crystal, system, theory, remark, result
gas-phase reaction Hf(CH3)2Cp2 + HOSiH2OSiH2OH → Hf(OSiH2OSiH2OH)(CH3)Cp2 + CH4, path: proton relay through the neighboring OH; second reactant: a molecular model of a pair of neighbouring silanols; surface modeled: silica, transition-state theory with Eckart tunneling on r2SCAN-D4//ωB97X-D3(BJ), not checked against measurements; the direct proton transfer may be lower, "log10 of the rate constant in cm³ molecule⁻¹ s⁻¹ (100 °C, high-pressure limit) -18.0; log10 of the rate constant in cm³ molecule⁻¹ s⁻¹ (200 °C, high-pressure limit) -17.9; log10 of the rate constant in cm³ molecule⁻¹ s⁻¹ (300 °C, high-pressure limit) -17.9; log10 of the rate constant in cm³ molecule⁻¹ s⁻¹ (400 °C, high-pressure limit) -17.8"
gas-phase conversion of Al(CH3)3 to Al(CH3)2Cl via protonolysis by HCl with release of CH4, -, transition-state theory with Eckart tunneling on ωB97M-V//ωB97X-D3(BJ), "this method missed its lab check on rates; overstated, as the saddle lies below the reactants", "log10 of the rate constant in cm³ molecule⁻¹ s⁻¹ (100 °C, high-pressure limit) -13.2; log10 of the rate constant in cm³ molecule⁻¹ s⁻¹ (200 °C, high-pressure limit) -13.1; log10 of the rate constant in cm³ molecule⁻¹ s⁻¹ (300 °C, high-pressure limit) -13.0; log10 of the rate constant in cm³ molecule⁻¹ s⁻¹ (400 °C, high-pressure limit) -12.9"
gas-phase abstraction WH2Cp2 + Cl → WHCp2 + HCl, -, transition-state theory with Eckart tunneling on r2SCAN-D4//ωB97X-D3(BJ), "not checked against measurements; in ωB97M-V at 300 °C it's limited by collisions, so only an upper bound; overstated, as the saddle lies below the reactants; strong spin-orbit coupling is left out", "log10 of the rate constant in cm³ molecule⁻¹ s⁻¹ (100 °C, high-pressure limit) -9.4; log10 of the rate constant in cm³ molecule⁻¹ s⁻¹ (200 °C, high-pressure limit) -9.4; log10 of the rate constant in cm³ molecule⁻¹ s⁻¹ (300 °C, high-pressure limit) -9.3; log10 of the rate constant in cm³ molecule⁻¹ s⁻¹ (400 °C, high-pressure limit) -9.3"
gas-phase conversion of SiCl4 to SiCl3OCH(CH3)2 via protonolysis by CH3CH(CH3)OH with release of HCl, -, transition-state theory with Eckart tunneling on ωB97M-V//ωB97X-D3(BJ), "this method missed its lab check on rates; part of the path wasn't followed, so the barrier may be higher", "log10 of the rate constant in cm³ molecule⁻¹ s⁻¹ (100 °C, high-pressure limit) -23.0; log10 of the rate constant in cm³ molecule⁻¹ s⁻¹ (200 °C, high-pressure limit) -21.3; log10 of the rate constant in cm³ molecule⁻¹ s⁻¹ (300 °C, high-pressure limit) -20.3; log10 of the rate constant in cm³ molecule⁻¹ s⁻¹ (400 °C, high-pressure limit) -19.5"
metathesis reaction IrH(CO)4 + SiH2Cl2 → IrCl(CO)4 + SiH3Cl in the gas phase, -, transition-state theory with Eckart tunneling on r2SCAN-D4//ωB97X-D3(BJ), "not checked against measurements; part of the path wasn't followed, so the barrier may be higher", "log10 of the rate constant in cm³ molecule⁻¹ s⁻¹ (100 °C, high-pressure limit) -39.6; log10 of the rate constant in cm³ molecule⁻¹ s⁻¹ (200 °C, high-pressure limit) -34.3; log10 of the rate constant in cm³ molecule⁻¹ s⁻¹ (300 °C, high-pressure limit) -30.7; log10 of the rate constant in cm³ molecule⁻¹ s⁻¹ (400 °C, high-pressure limit) -28.2"
oxidative addition reaction Ru(CO)4 + HCl → RuHCl(CO)4 in the gas phase, -, transition-state theory with Eckart tunneling on PBE0-D3(BJ)//ωB97X-D3(BJ), "the same calculation in ωB97M-V missed its lab check on rates; part of the path wasn't followed, so the barrier may be higher; overstated, as the saddle lies below the reactants; may be far slower at low pressure", "log10 of the rate constant in cm³ molecule⁻¹ s⁻¹ (100 °C, high-pressure limit) -11.7; log10 of the rate constant in cm³ molecule⁻¹ s⁻¹ (200 °C, high-pressure limit) -12.0; log10 of the rate constant in cm³ molecule⁻¹ s⁻¹ (300 °C, high-pressure limit) -12.2; log10 of the rate constant in cm³ molecule⁻¹ s⁻¹ (400 °C, high-pressure limit) -12.3"
reaction of MoCl4 with SiH2Cl2 to form Mo(SiHCl2)Cl3 and HCl in the gas phase, -, transition-state theory with Eckart tunneling on ωB97M-V//ωB97X-D3(BJ) (ωB97X-V for some structures), not checked against measurements, "log10 of the rate constant in cm³ molecule⁻¹ s⁻¹ (100 °C, high-pressure limit) -34.9; log10 of the rate constant in cm³ molecule⁻¹ s⁻¹ (200 °C, high-pressure limit) -30.5; log10 of the rate constant in cm³ molecule⁻¹ s⁻¹ (300 °C, high-pressure limit) -27.6; log10 of the rate constant in cm³ molecule⁻¹ s⁻¹ (400 °C, high-pressure limit) -25.5"
gas-phase ligand exchange between Pt(acac)2 and Zn(C2H5)2 to give Pt(C2H5)(acac) and Zn(C2H5)(acac), acac: acetylacetonate, transition-state theory with Eckart tunneling on r2SCAN-D4//ωB97X-D3(BJ), not checked against measurements, "log10 of the rate constant in cm³ molecule⁻¹ s⁻¹ (100 °C, high-pressure limit) -26.5; log10 of the rate constant in cm³ molecule⁻¹ s⁻¹ (200 °C, high-pressure limit) -24.2; log10 of the rate constant in cm³ molecule⁻¹ s⁻¹ (300 °C, high-pressure limit) -22.7; log10 of the rate constant in cm³ molecule⁻¹ s⁻¹ (400 °C, high-pressure limit) -21.6"
the gas-phase oxidative addition CuCl + CH3CH2I → Cu(C2H5)ClI, -, transition-state theory with Eckart tunneling on ωB97M-V//ωB97X-D3(BJ), "this method missed its lab check on rates; a lower saddle may exist; needs a change of spin, so may be far slower; may be far slower at low pressure; the pair may be trapped as a complex; a path in another spin may be far faster; backside and radical paths weren't searched", "log10 of the rate constant in cm³ molecule⁻¹ s⁻¹ (100 °C, triplet path, high-pressure limit) -41.6; log10 of the rate constant in cm³ molecule⁻¹ s⁻¹ (200 °C, triplet path, high-pressure limit) -35.5; log10 of the rate constant in cm³ molecule⁻¹ s⁻¹ (300 °C, triplet path, high-pressure limit) -31.5; log10 of the rate constant in cm³ molecule⁻¹ s⁻¹ (400 °C, triplet path, high-pressure limit) -28.6"
gas-phase insertion Si(CH3)3(N(CH3)2) + SiH2 → CH3N(CH3)Si(CH3)2SiH2CH3, -, transition-state theory with Eckart tunneling on PBE0-D3(BJ)//ωB97X-D3(BJ), the same calculation in ωB97M-V missed its lab check on rates; may be far slower at low pressure, "log10 of the rate constant in cm³ molecule⁻¹ s⁻¹ (100 °C, high-pressure limit) -16.1; log10 of the rate constant in cm³ molecule⁻¹ s⁻¹ (200 °C, high-pressure limit) -15.9; log10 of the rate constant in cm³ molecule⁻¹ s⁻¹ (300 °C, high-pressure limit) -15.7; log10 of the rate constant in cm³ molecule⁻¹ s⁻¹ (400 °C, high-pressure limit) -15.6"
the gas-phase addition MoO2I2 + HCl → MoO(OH)ClI2, -, transition-state theory with Eckart tunneling on PBE0-D3(BJ)//ωB97X-D3(BJ), "not checked against measurements; part of the path wasn't followed, so the barrier may be higher; may be far slower at low pressure", "log10 of the rate constant in cm³ molecule⁻¹ s⁻¹ (100 °C, high-pressure limit) -20.0; log10 of the rate constant in cm³ molecule⁻¹ s⁻¹ (200 °C, high-pressure limit) -18.6; log10 of the rate constant in cm³ molecule⁻¹ s⁻¹ (300 °C, high-pressure limit) -17.7; log10 of the rate constant in cm³ molecule⁻¹ s⁻¹ (400 °C, high-pressure limit) -17.1"
gas-phase ligand exchange RuCp2 + AlCl3 → RuCpCl + AlCpCl2, -, transition-state theory with Eckart tunneling on PW6B95-D3(BJ)//ωB97X-D3(BJ), "not checked against measurements; in ωB97M-V at 300 °C it's limited by the products' separation, so only an upper bound", "log10 of the rate constant in cm³ molecule⁻¹ s⁻¹ (100 °C, high-pressure limit) -38.8; log10 of the rate constant in cm³ molecule⁻¹ s⁻¹ (200 °C, high-pressure limit) -31.8; log10 of the rate constant in cm³ molecule⁻¹ s⁻¹ (300 °C, high-pressure limit) -27.3; log10 of the rate constant in cm³ molecule⁻¹ s⁻¹ (400 °C, high-pressure limit) -24.1"
oxidative addition reaction Co(CO)3 + Si2H6 → Co(SiH3)2(CO)3 in the gas phase, -, transition-state theory with Eckart tunneling on PW6B95-D3(BJ)//ωB97X-D3(BJ), "the same calculation in ωB97M-V missed its lab check on rates; overstated, as the saddle lies below the reactants; may be far slower at low pressure", "log10 of the rate constant in cm³ molecule⁻¹ s⁻¹ (100 °C, high-pressure limit) -11.4; log10 of the rate constant in cm³ molecule⁻¹ s⁻¹ (200 °C, high-pressure limit) -12.0; log10 of the rate constant in cm³ molecule⁻¹ s⁻¹ (300 °C, high-pressure limit) -12.3; log10 of the rate constant in cm³ molecule⁻¹ s⁻¹ (400 °C, high-pressure limit) -12.5"
gas-phase reaction MoOF4 + Si(OH)2(OSiH3)2 → Mo(OSi(OH)(OSiH3)2)(OH)F4, second reactant: a molecular model of a geminal silanol; surface modeled: silica, transition-state theory with Eckart tunneling on r2SCAN-D4//ωB97X-D3(BJ), not checked against measurements, "log10 of the rate constant in cm³ molecule⁻¹ s⁻¹ (100 °C, high-pressure limit) -24.1; log10 of the rate constant in cm³ molecule⁻¹ s⁻¹ (200 °C, high-pressure limit) -22.6; log10 of the rate constant in cm³ molecule⁻¹ s⁻¹ (300 °C, high-pressure limit) -21.5; log10 of the rate constant in cm³ molecule⁻¹ s⁻¹ (400 °C, high-pressure limit) -20.7"
the gas-phase reaction HfI4 + Si(OCH3)(OSiH3)3 → Hf(CH3O)I3 + SiI(OSiH3)3, second reactant: a molecular model of a methoxy group; surface modeled: silica, transition-state theory with Eckart tunneling on ωB97M-V//ωB97X-D3(BJ), "not checked against measurements; another of the model's groups binds in the highest saddle, which may lie too low; overstated, as the saddle lies below the reactants", "log10 of the rate constant in cm³ molecule⁻¹ s⁻¹ (100 °C, high-pressure limit) -18.3; log10 of the rate constant in cm³ molecule⁻¹ s⁻¹ (200 °C, high-pressure limit) -18.2; log10 of the rate constant in cm³ molecule⁻¹ s⁻¹ (300 °C, high-pressure limit) -18.0; log10 of the rate constant in cm³ molecule⁻¹ s⁻¹ (400 °C, high-pressure limit) -17.9"
the gas-phase protolysis TiBr4 + (CH3)3CNH2 → Ti((CH3)3CNH)Br3 + HBr, -, transition-state theory with Eckart tunneling on PW6B95-D3(BJ)//ωB97X-D3(BJ), the same calculation in ωB97M-V missed its lab check on rates, "log10 of the rate constant in cm³ molecule⁻¹ s⁻¹ (100 °C, high-pressure limit) -21.9; log10 of the rate constant in cm³ molecule⁻¹ s⁻¹ (200 °C, high-pressure limit) -20.4; log10 of the rate constant in cm³ molecule⁻¹ s⁻¹ (300 °C, high-pressure limit) -19.4; log10 of the rate constant in cm³ molecule⁻¹ s⁻¹ (400 °C, high-pressure limit) -18.7"
gas-phase ligand exchange Ir(MeCp)(chd) + AlH3 → IrH(chd) + AlH2(MeCp), "chd: 1,3-cyclohexadiene", transition-state theory with Eckart tunneling on PW6B95-D3(BJ)//ωB97X-D3(BJ), "not checked against measurements; in ωB97M-V at 300 °C it's limited by the products' separation, so only an upper bound", "log10 of the rate constant in cm³ molecule⁻¹ s⁻¹ (100 °C, high-pressure limit) -27.5; log10 of the rate constant in cm³ molecule⁻¹ s⁻¹ (200 °C, high-pressure limit) -23.1; log10 of the rate constant in cm³ molecule⁻¹ s⁻¹ (300 °C, high-pressure limit) -20.1; log10 of the rate constant in cm³ molecule⁻¹ s⁻¹ (400 °C, high-pressure limit) -18.1"
gas-phase reaction WF6 + B(OH)(OSiH3)2 → W(OB(OSiH3)2)F5 + HF, second reactant: a molecular model of boron's hydroxyl; surface modeled: silica, transition-state theory with Eckart tunneling on r2SCAN-D4//ωB97X-D3(BJ), not checked against measurements, "log10 of the rate constant in cm³ molecule⁻¹ s⁻¹ (100 °C, high-pressure limit) -25.6; log10 of the rate constant in cm³ molecule⁻¹ s⁻¹ (200 °C, high-pressure limit) -23.4; log10 of the rate constant in cm³ molecule⁻¹ s⁻¹ (300 °C, high-pressure limit) -21.9; log10 of the rate constant in cm³ molecule⁻¹ s⁻¹ (400 °C, high-pressure limit) -20.9"
gas-phase ligand exchange RhCp(CO)2 + AlCl3 → RhCl(CO)2 + AlCpCl2, -, transition-state theory with Eckart tunneling on r2SCAN-D4//ωB97X-D3(BJ), "not checked against measurements; in ωB97M-V at 300 °C it's limited by the products' separation, so only an upper bound", "log10 of the rate constant in cm³ molecule⁻¹ s⁻¹ (100 °C, high-pressure limit) -29.2; log10 of the rate constant in cm³ molecule⁻¹ s⁻¹ (200 °C, high-pressure limit) -24.7; log10 of the rate constant in cm³ molecule⁻¹ s⁻¹ (300 °C, high-pressure limit) -21.8; log10 of the rate constant in cm³ molecule⁻¹ s⁻¹ (400 °C, high-pressure limit) -19.8"
"BBr3 + SiH3 → BBr2 + SiH3Br (abstraction, gas phase)", -, transition-state theory with Eckart tunneling on PW6B95-D3(BJ)//ωB97X-D3(BJ), -, "log10 of the rate constant in cm³ molecule⁻¹ s⁻¹ (100 °C, high-pressure limit) -16.4; log10 of the rate constant in cm³ molecule⁻¹ s⁻¹ (200 °C, high-pressure limit) -15.8; log10 of the rate constant in cm³ molecule⁻¹ s⁻¹ (300 °C, high-pressure limit) -15.4; log10 of the rate constant in cm³ molecule⁻¹ s⁻¹ (400 °C, high-pressure limit) -15.1"
the gas-phase ligand exchange MoOF4 + AlH3 → MoH(O)F3 + AlH2F, -, transition-state theory with Eckart tunneling on ωB97M-V//ωB97X-D3(BJ), "not checked against measurements; in ωB97M-V at 300 °C it's limited by collisions, so only an upper bound; overstated, as the saddle lies below the reactants; the pair may be trapped as a complex", "log10 of the rate constant in cm³ molecule⁻¹ s⁻¹ (100 °C, high-pressure limit) -9.4; log10 of the rate constant in cm³ molecule⁻¹ s⁻¹ (200 °C, high-pressure limit) -9.3; log10 of the rate constant in cm³ molecule⁻¹ s⁻¹ (300 °C, high-pressure limit) -9.3; log10 of the rate constant in cm³ molecule⁻¹ s⁻¹ (400 °C, high-pressure limit) -9.2"
gas-phase reaction Si(CH3)2(N(CH3)2)2 + cyclo[NHSiH2NHSiH2] → Si(CH3)2(N(CH3)2)(NHSiH2NHSiH2N(CH3)2), second reactant: a molecular model of a silazane ring of two Si; surface modeled: silicon nitride, transition-state theory with Eckart tunneling on PBE0-D3(BJ)//ωB97X-D3(BJ), not checked against measurements; a structure keeps a stray imaginary mode, "log10 of the rate constant in cm³ molecule⁻¹ s⁻¹ (100 °C, high-pressure limit) -23.6; log10 of the rate constant in cm³ molecule⁻¹ s⁻¹ (200 °C, high-pressure limit) -22.2; log10 of the rate constant in cm³ molecule⁻¹ s⁻¹ (300 °C, high-pressure limit) -21.2; log10 of the rate constant in cm³ molecule⁻¹ s⁻¹ (400 °C, high-pressure limit) -20.6"
the gas-phase ligand exchange SiHCl3 + Al(N(CH3)2)3 → SiHCl2N(CH3)2 + Al(N(CH3)2)2Cl, -, transition-state theory with Eckart tunneling on r2SCAN-D4//ωB97X-D3(BJ), "not checked against measurements; overstated, as the saddle lies below the reactants", "log10 of the rate constant in cm³ molecule⁻¹ s⁻¹ (100 °C, high-pressure limit) -14.2; log10 of the rate constant in cm³ molecule⁻¹ s⁻¹ (200 °C, high-pressure limit) -14.5; log10 of the rate constant in cm³ molecule⁻¹ s⁻¹ (300 °C, high-pressure limit) -14.7; log10 of the rate constant in cm³ molecule⁻¹ s⁻¹ (400 °C, high-pressure limit) -14.8"
gas-phase reaction Si(CH3)2(N(CH3)2)2 + cyclo[OSiH2OSiH2] → Si(CH3)2(N(CH3)2)(OSiH2OSiH2N(CH3)2), second reactant: a molecular model of a siloxane ring of two Si; surface modeled: silica, transition-state theory with Eckart tunneling on ωB97M-V//ωB97X-D3(BJ), "not checked against measurements; overstated, as the saddle lies below the reactants", "log10 of the rate constant in cm³ molecule⁻¹ s⁻¹ (100 °C, high-pressure limit) -17.8; log10 of the rate constant in cm³ molecule⁻¹ s⁻¹ (200 °C, high-pressure limit) -17.5; log10 of the rate constant in cm³ molecule⁻¹ s⁻¹ (300 °C, high-pressure limit) -17.2; log10 of the rate constant in cm³ molecule⁻¹ s⁻¹ (400 °C, high-pressure limit) -17.0"